the CHC(C)O* + O* → CC(C)O* + OH* step on the (111) surface of Mo was studied in optB88-vdW//rev-vdW-DF2 (remark: the same calculation in rev-vdW-DF2 missed its lab check), where its barrier height from the separately adsorbed reactants equals 1.85 eV. Within RPBE//rev-vdW-DF2, the CH₃CNC* + O* → CH₂CNC* + OH* step on the (111) surface of Rh is found to have a barrier height from the separately adsorbed reactants of 1.30 eV.